{"formula": "MoF6···SiH3N(CH3)2 reactant complex on the gas-phase ligand-exchange pathway to Mo(N(CH3)2)F5 + SiH3F", "case": "singlet", "xc": "PW6B95-D3(BJ)//ωB97X-D3(BJ)", "remark": "not checked against measurements", "enthalpy at 298 K relative to the separated reactants [kJ/mol]": -42.3}
{"formula": "intermediate in the gas-phase formation of Ni(CH3)Cl and Al(CH3)2Cl from NiCl2 and Al(CH3)3 via ligand exchange", "case": "triplet, with both the old and the new bonds", "xc": "r2SCAN-D4//ωB97X-D3(BJ) (ωB97X-V for some structures)", "remark": "not checked against measurements", "enthalpy at 298 K relative to the separated reactants [kJ/mol]": -154.2}
{"formula": "the reactant complex of the gas-phase reaction CH3CH2OH + cyclo[OSiH2OSiH2OSiH2OSiH2] → CH3CH2OSiH2OSiH2OSiH2OSiH2OH", "case": "singlet; second reactant: a molecular model of a siloxane ring of four Si; surface modeled: silica", "xc": "PBE0-D3(BJ)//ωB97X-D3(BJ)", "remark": "not checked against measurements", "enthalpy at 298 K relative to the separated reactants [kJ/mol]": -25.7}
{"formula": "reactant complex of the gas-phase ligand exchange MoCp(CO)2(NO) + AlCl3 → MoCl(CO)2(NO) + AlCpCl2", "case": "singlet", "xc": "ωB97M-V//ωB97X-D3(BJ)", "remark": "not checked against measurements", "enthalpy at 298 K relative to the separated reactants [kJ/mol]": -68.1}
{"formula": "post-reaction complex of the ligand exchange RuF5 + SiH2Cl2 → RuClF4 + SiH2ClF in the gas phase", "case": "quartet", "xc": "r2SCAN-D4//ωB97X-D3(BJ)", "remark": "not checked against measurements", "enthalpy at 298 K relative to the separated reactants [kJ/mol]": -141.8}
{"formula": "reactant complex of the gas-phase oxidative addition Rh(MeCp) + NH3 → RhH(MeCp)(NH2)", "case": "triplet", "xc": "PW6B95-D3(BJ)//ωB97X-D3(BJ)", "remark": "not checked against measurements", "enthalpy at 298 K relative to the separated reactants [kJ/mol]": -97.3}
{"formula": "reactant complex of the gas-phase abstraction Rh(acac)(cod) + OH → Rh(CH3C(O)CHC(CH2)O)(cod) + H2O", "case": "doublet; acac: acetylacetonate, cod: 1,5-cyclooctadiene", "xc": "PW6B95-D3(BJ)//ωB97X-D3(BJ)", "remark": "not checked against measurements", "enthalpy at 298 K relative to the separated reactants [kJ/mol]": -131.3}
{"formula": "intermediate of the gas-phase ligand exchange Pt(MeCp)(CH3)3 + AlH3 → PtH(CH3)3 + AlH2(MeCp)", "case": "singlet, with both the old and the new bonds", "xc": "PW6B95-D3(BJ)//ωB97X-D3(BJ)", "remark": "not checked against measurements", "enthalpy at 298 K relative to the separated reactants [kJ/mol]": -129.5}
{"formula": "entrance-channel complex of the gas-phase Al(CH3)2Cl + SiH2Cl2 → Al(SiHCl2)(CH3)2 + HCl silylation", "case": "singlet", "xc": "PW6B95-D3(BJ)//ωB97X-D3(BJ)", "remark": "not checked against measurements", "enthalpy at 298 K relative to the separated reactants [kJ/mol]": -33.8}
{"formula": "intermediate in the gas-phase formation of RhH(CO)2 and AlH2Cl from RhCl(CO)2 and AlH3 via ligand exchange", "case": "singlet, with both the old and the new bonds", "xc": "r2SCAN-D4//ωB97X-D3(BJ)", "remark": "not checked against measurements", "enthalpy at 298 K relative to the separated reactants [kJ/mol]": -239.4}
{"formula": "the reactant complex of the gas-phase ligand exchange MoCl4 + SiH2Cl2 → MoHCl3 + SiHCl3", "case": "triplet", "xc": "PW6B95-D3(BJ)//ωB97X-D3(BJ)", "remark": "not checked against measurements", "enthalpy at 298 K relative to the separated reactants [kJ/mol]": -17.2}
{"formula": "the reactant complex of the gas-phase reaction MoCp2 + HOSiH2OSiH2OH → MoH(OSiH2OSiH2OH)Cp2", "case": "triplet; second reactant: a molecular model of a pair of neighbouring silanols; surface modeled: silica", "xc": "PW6B95-D3(BJ)//ωB97X-D3(BJ)", "remark": "not checked against measurements", "enthalpy at 298 K relative to the separated reactants [kJ/mol]": -47.9}